When an O atom (bonded to H and O, and to Si of the surface; donating an H bond to O) of intact adsorbed H2O2 on SiO$_{2}$ (amorphous, dried, strained and exposed Si, free OH: 1.4/nm²) (adsorption density 0.69 nm⁻²) is calculated with r²SCAN on r²SCAN+rVV10 geometries (remark: one small patch, and a learned potential made the glass; the surface is metastable, as it has a lower form; less sure, as electrons probably drifted into a level that the hole pulls down), the QTAIM charge of O in the presence of the core hole, including the hole's charge is -0.55 e and the adsorbate's uptake of Bader electrons in response to core ionisation (overstates the charge transfer) is 0.26.